DFT results

r2SCAN+U predicts that TlNp2F8 [C2/m] has a mean atoms-in-molecules (AIM) basin volume for Tl of 27.6 Å3, a mean atoms-in-molecules (AIM) basin volume for Np of 16.6 Å3 and a mean atoms-in-molecules (AIM) basin volume for F of 14.3 Å3.